Relaxed structures from a DFT study of Ti on Al's site in GaAlSb2 (P-4m2)

They can include metastable forms and reference structures, such as a clean host or a free molecule. Learned potentials proposed many of the starting structures, and made any amorphous part.

A periodic cell (Al11Ga12Sb24Ti, charge -1, net moment 2 μB), relaxed in HSE06:
48
Lattice="-4.3383 -8.6766 -6.1288 4.3383 -8.6766 6.1288 -8.6766 4.3383 6.1288" pbc="T T T"
Al -6.519 -6.516 -3.105
Al -2.155 -10.836 -3.038
Ti -2.169 -6.499 -3.049
Sb -2.186 -13.018 -1.553
Sb -6.485 -4.362 -1.552
Sb -6.497 -8.661 -1.523
Sb -2.169 -8.737 -1.466
Sb -2.156 -4.267 -1.464
Ga -0.032 -13.032 -0.016
Ga -8.679 -8.667 -0.006
Ga -4.331 -8.706 0.032
Ga -0.008 -8.714 0.025
Ga -8.642 -4.331 -0.02
Ga -4.328 -4.301 0.02
Ga -0.002 -4.289 0.031
Sb -0.057 -15.197 1.474
Sb 0.009 -10.878 1.537
Sb -8.673 -6.5 1.522
Sb -4.339 -6.499 1.522
Sb 0.011 -6.502 1.505
Sb -8.616 -2.169 1.477
Sb 0.027 -2.132 1.549
Sb -4.357 -10.869 1.556
Sb -4.323 -2.15 1.559
Al -2.154 -6.489 3.042
Al -6.526 -10.858 3.086
Al -2.164 -10.855 3.068
Al 2.165 -10.852 3.083
Al -6.504 -6.506 3.067
Al 2.16 -6.505 3.057
Al -6.504 -2.157 3.056
Al -2.145 -2.152 3.077
Sb -6.513 -13.027 4.61
Sb -6.514 -8.677 4.6
Sb -2.151 -8.658 4.563
Sb 2.151 -8.673 4.57
Sb -6.518 -4.332 4.597
Sb -2.174 -4.333 4.596
Sb -6.522 0.005 4.604
Ga -4.308 -8.69 6.102
Ga -0.002 -8.681 6.127
Ga 4.303 -8.674 6.108
Ga -4.349 -4.345 6.129
Ga -0.003 -4.34 6.13
Sb -4.354 -6.523 7.644
Sb -4.342 -2.167 7.647
Sb -0.034 -6.512 7.652
Al -2.194 -6.507 9.194

A periodic cell (Al11Ga12Sb24Ti, net moment 1 μB), relaxed in HSE06:
48
Lattice="-4.3383 -8.6766 -6.1288 4.3383 -8.6766 6.1288 -8.6766 4.3383 6.1288" pbc="T T T"
Al -6.503 -6.512 -3.078
Ti -2.161 -6.496 -3.035
Sb -2.178 -13.01 -1.543
Sb -6.508 -8.668 -1.527
Sb -2.17 -8.725 -1.461
Sb -6.499 -4.346 -1.547
Sb -2.171 -4.276 -1.451
Ga -4.339 -13.011 -0.002
Ga -4.36 -8.691 0.035
Ga 0.015 -8.694 0.029
Ga -8.666 -4.358 -0.034
Ga -4.362 -4.314 0.033
Ga 0.018 -4.308 0.035
Sb -0.025 -15.186 1.475
Sb -4.346 -10.86 1.544
Sb 0.008 -10.864 1.534
Sb -8.674 -6.508 1.515
Sb -4.34 -6.502 1.532
Sb 0.011 -6.502 1.525
Sb -8.647 -2.174 1.46
Sb -4.348 -2.153 1.549
Sb 0.001 -2.143 1.549
Al -6.519 -10.854 3.07
Al -2.165 -10.847 3.065
Al -10.836 -6.498 3.062
Al -6.511 -6.503 3.063
Al -2.16 -6.496 3.056
Al -6.523 -2.164 3.071
Al -2.172 -2.162 3.079
Sb -6.515 -13.03 4.588
Sb -6.51 -8.675 4.585
Sb -2.155 -8.668 4.576
Sb 2.158 -8.679 4.587
Sb -6.512 -4.338 4.599
Sb -2.17 -4.337 4.597
Sb -6.518 0.005 4.599
Ga -8.688 -8.665 6.103
Ga -4.322 -8.665 6.094
Ga -0.003 -8.679 6.129
Ga -4.341 -4.341 6.126
Ga -4.345 -0.002 6.124
Sb -4.335 -6.516 7.644
Sb 0.005 -6.507 7.643
Sb -4.34 -2.172 7.647
Al -6.499 -6.512 9.189
Al -2.165 -6.513 9.181
Al -6.504 -2.167 9.19
Ga -4.353 -4.353 12.233

A periodic cell (Al11Ga12Sb24Ti, charge -3), relaxed in HSE06:
48
Lattice="-4.3383 -8.6766 -6.1288 4.3383 -8.6766 6.1288 -8.6766 4.3383 6.1288" pbc="T T T"
Al -6.527 -6.516 -3.093
Ti -2.254 -6.48 -3.118
Al -2.189 -10.798 -3.03
Sb -2.192 -12.997 -1.575
Sb -2.152 -8.611 -1.566
Sb -6.467 -4.357 -1.559
Sb -6.482 -8.663 -1.514
Sb -2.151 -4.357 -1.532
Ga -4.328 -13.02 0.01
Ga -0.027 -13.032 -0.022
Ga -8.681 -8.659 -0.014
Ga -4.257 -8.698 0.035
Ga -0.032 -8.725 0.01
Ga -8.615 -4.31 0.011
Ga -4.284 -4.308 0.02
Ga -0.026 -4.288 0.014
Sb -0.086 -15.205 1.457
Sb -0.01 -10.898 1.534
Sb -8.704 -6.513 1.528
Sb -4.366 -6.488 1.529
Sb -0.018 -6.496 1.474
Sb -8.724 -2.164 1.55
Sb -0.007 -2.147 1.54
Sb -4.382 -10.879 1.555
Sb -4.366 -2.144 1.554
Al -2.169 -6.475 3.027
Al -6.55 -10.867 3.076
Al -2.177 -10.871 3.055
Al 2.147 -10.887 3.091
Al -6.526 -6.502 3.062
Al 2.119 -6.499 3.051
Al -6.548 -2.157 3.057
Al -2.176 -2.147 3.075
Sb -2.159 -8.654 4.526
Sb 2.155 -8.688 4.544
Sb -6.497 -13.024 4.602
Sb -6.523 -8.676 4.575
Sb -6.514 -4.333 4.594
Sb -2.171 -4.331 4.597
Sb -6.534 0.014 4.594
Ga -4.306 -8.717 6.112
Ga -0.001 -8.683 6.107
Ga -4.347 -4.358 6.139
Sb -4.377 -6.533 7.645
Sb -0.041 -6.522 7.642
Sb -4.372 -2.162 7.638
Al -2.209 -6.493 9.185
Ga -4.355 -4.361 12.23

A periodic cell (Al11Ga12Sb24Ti, charge -3), relaxed in HSE06:
48
Lattice="-4.3383 -8.6766 -6.1288 4.3383 -8.6766 6.1288 -8.6766 4.3383 6.1288" pbc="T T T"
Al -6.543 -6.524 -3.113
Ti -2.218 -6.493 -3.077
Al -2.184 -10.817 -3.047
Sb -2.202 -13.015 -1.59
Sb -6.474 -4.364 -1.572
Sb -6.486 -8.663 -1.533
Sb -2.161 -8.714 -1.485
Sb -2.154 -4.282 -1.475
Ga -4.335 -13.025 0.015
Ga -0.039 -13.037 -0.031
Ga -8.664 -8.66 0.003
Ga -4.306 -8.706 0.049
Ga -0.001 -8.725 0.03
Ga -8.623 -4.327 -0.011
Ga -4.314 -4.296 0.037
Ga 0.007 -4.28 0.038
Sb -0.104 -15.2 1.446
Sb -4.391 -10.878 1.548
Sb -0.024 -10.898 1.528
Sb -8.704 -6.494 1.525
Sb -4.358 -6.495 1.514
Sb -0.02 -6.502 1.481
Sb -8.652 -2.17 1.484
Sb -0.003 -2.118 1.543
Sb -4.359 -2.134 1.556
Al -2.168 -6.483 3.031
Al 2.135 -6.502 3.028
Al -6.548 -10.859 3.079
Al -2.189 -10.863 3.053
Al 2.135 -10.871 3.071
Al -6.52 -6.508 3.057
Al -6.529 -2.154 3.054
Al -2.171 -2.145 3.069
Sb -2.147 -8.66 4.535
Sb 2.14 -8.676 4.529
Sb -6.512 -13.028 4.598
Sb -6.513 -8.678 4.585
Sb -6.518 -4.335 4.582
Sb -2.169 -4.33 4.579
Sb -6.517 0.01 4.595
Ga -4.291 -8.698 6.109
Ga 0.007 -8.675 6.127
Ga 4.298 -8.674 6.092
Ga -4.341 -4.349 6.136
Sb -4.389 -6.528 7.64
Sb -4.366 -2.165 7.64
Sb -0.07 -6.52 7.652
Al -2.223 -6.507 9.187

A periodic cell (Al11Ga12Sb24Ti, charge -2, net moment 1 μB), relaxed in HSE06:
48
Lattice="-4.3383 -8.6766 -6.1288 4.3383 -8.6766 6.1288 -8.6766 4.3383 6.1288" pbc="T T T"
Ti -2.253 -6.51 -3.155
Al -6.53 -6.524 -3.087
Al -2.154 -10.785 -3.012
Sb -2.198 -12.998 -1.567
Sb -6.483 -8.662 -1.501
Sb -2.133 -8.644 -1.496
Sb -6.474 -4.372 -1.538
Sb -2.139 -4.366 -1.507
Ga -0.044 -13.017 -0.03
Ga -8.679 -8.66 0.001
Ga -4.279 -8.701 0.022
Ga -0.017 -8.722 0.043
Ga -8.626 -4.322 0.003
Ga -4.283 -4.301 0.008
Ga -0.03 -4.265 0.042
Sb -0.137 -15.19 1.419
Sb 0.002 -10.909 1.548
Sb -8.672 -6.499 1.542
Sb -4.33 -6.495 1.521
Sb 0.033 -6.493 1.488
Sb -8.626 -2.169 1.511
Sb -4.358 -10.869 1.562
Sb -4.312 -2.149 1.569
Sb 0.043 -2.093 1.555
Al -2.134 -6.485 3.029
Al -6.524 -10.862 3.093
Al -2.168 -10.875 3.076
Al 2.149 -10.907 3.1
Al -6.49 -6.5 3.075
Al 2.156 -6.504 3.063
Al -6.505 -2.15 3.064
Al -2.132 -2.134 3.08
Sb -6.502 -13.03 4.618
Sb -6.509 -8.677 4.604
Sb -2.141 -8.658 4.553
Sb 2.148 -8.696 4.552
Sb -6.524 -4.325 4.603
Sb -2.173 -4.329 4.594
Sb -6.534 0.003 4.621
Ga -4.293 -8.712 6.107
Ga 0.007 -8.685 6.132
Ga 4.3 -8.672 6.093
Ga -4.353 -4.354 6.13
Ga -0.006 -4.341 6.14
Sb -4.368 -6.534 7.648
Sb -0.046 -6.515 7.661
Sb -4.341 -2.17 7.652
Al -2.208 -6.514 9.202

A periodic cell (Al11Ga12Sb24Ti, charge +1), relaxed in DD-RSH-CAM:
48
Lattice="-4.3383 -8.6766 -6.1288 4.3383 -8.6766 6.1288 -8.6766 4.3383 6.1288" pbc="T T T"
Al -6.526 -6.508 -3.053
Ti -2.168 -6.496 -3.029
Sb -2.169 -13.015 -1.538
Sb -6.515 -8.677 -1.542
Sb -2.177 -8.705 -1.519
Sb -6.517 -4.331 -1.541
Sb -2.172 -4.293 -1.507
Ga -4.377 -8.679 0.024
Ga -8.688 -4.37 -0.015
Ga -4.374 -4.334 0.023
Sb -0.003 -15.183 1.536
Sb -4.338 -10.854 1.534
Sb -0.007 -10.845 1.537
Sb -8.66 -6.518 1.526
Sb -4.333 -6.507 1.535
Sb 0 -6.505 1.539
Sb -8.683 -2.171 1.527
Sb -4.345 -2.163 1.539
Sb -0.011 -2.155 1.54
Al -10.836 -6.52 3.032
Al -6.512 -10.847 3.057
Al -2.175 -10.835 3.069
Al -6.501 -6.51 3.067
Al -2.168 -6.503 3.071
Al -6.507 -2.175 3.083
Al -2.177 -2.175 3.075
Sb -6.509 -13.013 4.582
Sb -6.508 -8.684 4.582
Sb -2.165 -8.673 4.595
Sb 2.161 -8.675 4.596
Sb -6.503 -4.346 4.593
Sb -2.169 -4.341 4.593
Sb -6.505 0.002 4.587
Ga -4.343 -8.651 6.111
Ga -0.004 -8.678 6.135
Ga -8.67 -8.647 6.111
Ga -8.652 -4.333 6.142
Ga -4.334 -4.337 6.128
Ga -0.001 -4.334 6.125
Ga -8.644 0.006 6.147
Ga -4.341 -0.009 6.127
Sb 0.002 -6.504 7.649
Sb -4.319 -6.508 7.656
Sb -4.34 -2.172 7.656
Al -6.497 -6.488 9.159
Al -2.155 -6.508 9.192
Al -6.501 -2.168 9.187
Ga -4.334 -4.36 12.236

A periodic cell (Al11Ga12Sb24Ti, charge -1, net moment 2 μB), relaxed in DD-RSH-CAM:
48
Lattice="-4.3383 -8.6766 -6.1288 4.3383 -8.6766 6.1288 -8.6766 4.3383 6.1288" pbc="T T T"
Al -6.527 -6.517 -3.108
Al -2.153 -10.842 -3.037
Ti -2.169 -6.499 -3.048
Sb -2.188 -13.022 -1.561
Sb -6.483 -4.364 -1.56
Sb -2.169 -8.756 -1.459
Sb -6.498 -8.659 -1.529
Sb -2.157 -4.247 -1.457
Ga -0.035 -13.03 -0.019
Ga -8.678 -8.667 -0.006
Ga -4.334 -8.709 0.036
Ga -0.005 -8.717 0.029
Ga -8.639 -4.335 -0.024
Ga -4.331 -4.298 0.024
Ga 0.001 -4.285 0.035
Sb -0.075 -15.197 1.467
Sb 0.009 -10.881 1.545
Sb -8.672 -6.501 1.528
Sb -4.339 -6.5 1.526
Sb 0.011 -6.502 1.509
Sb -8.596 -2.169 1.47
Sb -4.359 -10.871 1.566
Sb -4.318 -2.147 1.568
Sb 0.029 -2.13 1.558
Al -2.154 -6.487 3.04
Al -6.528 -10.859 3.089
Al -2.164 -10.855 3.068
Al 2.165 -10.845 3.084
Al -6.504 -6.506 3.067
Al 2.16 -6.505 3.054
Al -6.498 -2.157 3.057
Al -2.142 -2.151 3.079
Sb -6.514 -13.029 4.606
Sb -6.514 -8.675 4.595
Sb -2.148 -8.656 4.555
Sb 2.148 -8.668 4.563
Sb -6.518 -4.332 4.591
Sb -2.174 -4.333 4.59
Sb -6.522 0.005 4.599
Ga -4.304 -8.688 6.098
Ga -0.002 -8.681 6.128
Ga 4.3 -8.677 6.105
Ga -4.349 -4.345 6.128
Ga -0.003 -4.34 6.13
Sb -4.356 -6.522 7.649
Sb -0.04 -6.512 7.656
Sb -4.341 -2.167 7.653
Al -2.197 -6.507 9.194

A periodic cell (Al11Ga12Sb24Ti, net moment 1 μB), relaxed in DD-RSH-CAM with forces of up to 0.11 eV/Å left:
48
Lattice="-4.3383 -8.6766 -6.1288 4.3383 -8.6766 6.1288 -8.6766 4.3383 6.1288" pbc="T T T"
Al -6.506 -6.513 -3.082
Ti -2.159 -6.496 -3.032
Sb -2.181 -13.012 -1.553
Sb -6.496 -4.348 -1.557
Sb -6.508 -8.667 -1.533
Sb -2.161 -8.735 -1.459
Sb -2.18 -4.266 -1.447
Ga -4.339 -13.011 -0.002
Ga -4.36 -8.691 0.034
Ga 0.021 -8.698 0.034
Ga -8.662 -4.364 -0.039
Ga -4.368 -4.31 0.039
Ga 0.017 -4.308 0.035
Sb -0.033 -15.179 1.474
Sb -4.347 -10.86 1.55
Sb 0.009 -10.866 1.543
Sb -8.673 -6.509 1.521
Sb -4.338 -6.503 1.537
Sb 0.01 -6.503 1.53
Sb -8.637 -2.182 1.458
Sb -4.346 -2.149 1.558
Sb 0.001 -2.143 1.555
Al -6.519 -10.854 3.071
Al -2.165 -10.847 3.064
Al -10.835 -6.501 3.062
Al -6.51 -6.504 3.063
Al -2.16 -6.496 3.056
Al -6.521 -2.165 3.07
Al -2.171 -2.162 3.081
Sb -6.515 -13.03 4.583
Sb -6.51 -8.675 4.58
Sb -2.155 -8.669 4.57
Sb 2.158 -8.674 4.582
Sb -6.511 -4.338 4.592
Sb -2.17 -4.337 4.592
Sb -6.518 0.006 4.593
Ga -8.692 -8.661 6.099
Ga -4.323 -8.665 6.094
Ga -0.003 -8.678 6.129
Ga -4.341 -4.342 6.125
Ga -4.345 -0.002 6.124
Sb -4.335 -6.515 7.649
Sb 0.001 -6.507 7.648
Sb -4.34 -2.172 7.653
Al -6.498 -6.508 9.192
Al -2.167 -6.513 9.181
Al -6.505 -2.166 9.188
Ga -4.353 -4.353 12.233

A periodic cell (Al11Ga12Sb24Ti, charge -3), relaxed in DD-RSH-CAM:
48
Lattice="-4.3383 -8.6766 -6.1288 4.3383 -8.6766 6.1288 -8.6766 4.3383 6.1288" pbc="T T T"
Al -6.544 -6.503 -3.104
Ti -2.226 -6.496 -3.106
Al -2.179 -10.805 -3.04
Sb -2.213 -12.996 -1.587
Sb -6.454 -4.357 -1.568
Sb -6.514 -8.664 -1.548
Sb -2.135 -8.658 -1.523
Sb -2.169 -4.324 -1.514
Ga -4.328 -13.027 0.027
Ga -0.06 -13.026 -0.038
Ga -4.296 -8.703 0.015
Ga 0.022 -8.73 0.031
Ga -8.581 -4.323 0.023
Ga -4.298 -4.314 0.035
Ga -0.039 -4.285 0.02
Sb -0.096 -15.165 1.47
Sb -0.022 -10.923 1.544
Sb -8.698 -6.527 1.534
Sb -4.353 -6.501 1.531
Sb -0.017 -6.485 1.485
Sb -8.676 -2.143 1.514
Sb -0.004 -2.149 1.547
Sb -4.387 -10.877 1.556
Sb -4.357 -2.153 1.559
Al -2.162 -6.462 3.033
Al 2.128 -6.489 3.039
Al -6.547 -10.871 3.078
Al -2.186 -10.879 3.053
Al 2.133 -10.879 3.087
Al -6.515 -6.493 3.053
Al -6.531 -2.166 3.053
Al -2.171 -2.167 3.07
Sb -2.174 -8.658 4.519
Sb 2.159 -8.672 4.524
Sb -6.473 -13.017 4.606
Sb -6.548 -8.671 4.563
Sb -6.484 -4.335 4.576
Sb -2.156 -4.329 4.594
Sb -6.554 0.012 4.582
Ga -4.334 -8.7 6.085
Ga -0.001 -8.685 6.105
Ga -4.366 0.006 6.112
Ga -4.318 -4.362 6.156
Sb -4.391 -6.553 7.657
Sb -0.065 -6.527 7.661
Sb -4.369 -2.159 7.652
Al -2.223 -6.481 9.192
Ga -4.344 -4.334 12.239

A periodic cell (Al11Ga12Sb24Ti, charge -3), relaxed in DD-RSH-CAM:
48
Lattice="-4.3383 -8.6766 -6.1288 4.3383 -8.6766 6.1288 -8.6766 4.3383 6.1288" pbc="T T T"
Al -2.181 -10.829 -3.054
Al -6.558 -6.527 -3.111
Ti -2.215 -6.494 -3.08
Sb -2.21 -13.015 -1.584
Sb -6.479 -4.365 -1.583
Sb -6.487 -8.66 -1.537
Sb -2.154 -8.741 -1.484
Sb -2.154 -4.262 -1.463
Ga -0.047 -13.029 -0.034
Ga -8.665 -8.665 0.005
Ga -4.308 -8.709 0.043
Ga 0.012 -8.724 0.036
Ga -8.618 -4.334 -0.014
Ga -4.326 -4.301 0.037
Ga 0.009 -4.281 0.047
Sb -0.13 -15.196 1.443
Sb -0.031 -10.891 1.534
Sb -8.695 -6.497 1.529
Sb -4.359 -6.5 1.521
Sb -0.013 -6.504 1.496
Sb -8.628 -2.171 1.472
Sb -0.012 -2.11 1.548
Sb -4.391 -10.876 1.553
Sb -4.35 -2.136 1.557
Al -2.168 -6.488 3.031
Al 2.141 -6.499 3.031
Al -6.549 -10.853 3.08
Al -2.195 -10.86 3.055
Al 2.132 -10.861 3.071
Al -6.516 -6.51 3.059
Al -6.518 -2.15 3.052
Al -2.172 -2.144 3.076
Sb -2.143 -8.661 4.529
Sb 2.137 -8.671 4.524
Sb -6.511 -13.025 4.583
Sb -6.511 -8.675 4.589
Sb -6.519 -4.333 4.566
Sb -2.172 -4.335 4.572
Sb -6.512 0.006 4.596
Ga -4.288 -8.69 6.102
Ga 0.006 -8.677 6.125
Ga 4.3 -8.67 6.087
Ga -4.343 -4.351 6.132
Ga -0.005 -4.351 6.148
Sb -4.387 -6.523 7.646
Sb -4.363 -2.171 7.644
Sb -0.075 -6.524 7.657
Al -2.223 -6.51 9.191

A periodic cell (Al11Ga12Sb24Ti, charge -2, net moment 3 μB), relaxed in DD-RSH-CAM:
48
Lattice="-4.3383 -8.6766 -6.1288 4.3383 -8.6766 6.1288 -8.6766 4.3383 6.1288" pbc="T T T"
Al -6.529 -6.527 -3.111
Ti -2.183 -6.525 -3.071
Al -2.158 -10.809 -3.04
Sb -2.217 -13.019 -1.602
Sb -6.495 -4.366 -1.57
Sb -6.467 -8.662 -1.534
Sb -2.162 -4.272 -1.472
Sb -2.146 -8.746 -1.442
Ga -0.061 -13.028 -0.043
Ga -8.648 -8.671 0.01
Ga -8.64 -4.335 -0.005
Ga -4.338 -4.3 0.017
Ga 0.006 -4.276 0.029
Ga -4.302 -8.708 0.058
Ga 0.017 -8.716 0.054
Sb -0.093 -15.196 1.452
Sb -0.004 -10.896 1.543
Sb -8.678 -6.491 1.541
Sb -4.333 -6.491 1.534
Sb 0.008 -6.486 1.501
Sb -8.595 -2.169 1.474
Sb -4.373 -10.881 1.571
Sb -4.328 -2.158 1.573
Sb 0.028 -2.115 1.553
Al -2.141 -6.494 3.042
Al -6.529 -10.867 3.101
Al -2.17 -10.853 3.065
Al 2.146 -10.862 3.08
Al -6.501 -6.504 3.07
Al -6.5 -2.159 3.063
Al -2.14 -2.143 3.073
Sb 2.15 -8.678 4.533
Sb -6.514 -13.033 4.62
Sb -6.506 -8.675 4.595
Sb -2.117 -8.661 4.552
Sb -6.521 -4.333 4.587
Sb -2.187 -4.33 4.579
Sb -6.506 0.01 4.597
Ga -4.275 -8.685 6.104
Ga 4.291 -8.668 6.099
Ga -4.356 -4.344 6.133
Ga -0.02 -4.341 6.128
Ga 0.036 -8.672 6.153
Sb -4.373 -6.515 7.656
Sb -0.054 -6.491 7.671
Sb -4.342 -2.185 7.668
Al -2.21 -6.497 9.198
Al -6.519 -2.177 9.169
